At the r²SCAN+rVV10 level, an m-Hf0.5Zr0.5O2 (011) slab in vacuum (P21/c, 8 cation layers) (38 Å² surface cell with 1 × (3 O replaced with 2 N) on top and the same number on the bottom, alternating planes of Hf and Zr) (remark: not checked against measurements; the k-mesh can miss a band edge) shows a depth of the bulk conduction band minimum below the higher of the two surface vacuum levels of 1.09 eV and an E_vac − E_CBM(bulk) at the face with the lower vacuum level of 1.05 eV.
According to r²SCAN+rVV10, a free-standing (101) film of 8 cation layers cut from polar orthorhombic (Pca21) ZrO2 (polar axis c, with 3 × (O replaced by NH) on each face per 37 Å² cell) (remark: not checked against measurements; it may have no barrier to the lower form; sensitive to the arrangement of H; only metastable; the k-mesh can miss a band edge) has an electron affinity from the bulk CBM at the positive polar surface of 0.72 eV and an EA (bulk band edge, negative polar face) of 2.26 eV.